First-principles data

TiAuGa2 (P4/mmm) by MACE-MPA-0 (machine-learned potential) => volume 16 A^3/atom
Li2CdSiSe2STe (Cm, No. 8), +0.8% (001) biaxial strain by DD-r2SCANH => theoretical electronic band gap 3.0 eV
La2InSn3Al4 (Amm2, No. 38) by hybrid DFT (HSE06) (remark: doubtful) => N(E) within ~0.2 eV of E_F 0.452 states/eV per atom
Mg5S4Te (I-4m2, No. 119), +2% (001) biaxial strain by DFT (LDA) => theoretical electronic band gap 1.7 eV
MgSn5 (P-62m, No. 189) by optB88-vdW => N(E) within ~0.2 eV of E_F 0.533 states/eV per atom
FeAg2Cu (P4/mmm) by PBEsol+DMFT => theoretical electronic band gap 0.0 eV
MoReSi (P-62m, No. 189) by hybrid DFT (HSE06) => N(E) within ~0.2 eV of E_F 0.389 states/eV per atom
BaMgAu2In2 (P-3m1, No. 164) by PET-MAD-S 1.6 (machine-learned potential) (remark: without LO-TO splitting) => top zone-centre optical mode 191 cm^-1